Simulation summary

At the r2SCAN level, a Ga atom (bonded to 5 O; 2.54 Å from the defect) at interstitial H (charge -1; as a hydroxyl; nearest metals Ga at 2.5 Å, In at 2.6 Å, Zn at 2.8 Å, Zn at 2.9 Å and In at 3.1 Å) in amorphous InGaZnO4 (remark: not checked against measurements; a learned potential made the glass; it may ionize in a larger cell; metals trap two of the electrons, and in HSE06 such forms are almost never as stable as charge +1; without the cell's charged background, about 0.2 eV higher per unit of positive charge; with the core hole its sign may differ) shows an initial-state Ga 1s core-level shift (CLS) from the mean Ga binding energy in the defect-free film of 0.23 eV and a Ga 1s BE shift (initial state only, same atom, defective minus pristine) of 0.13 eV.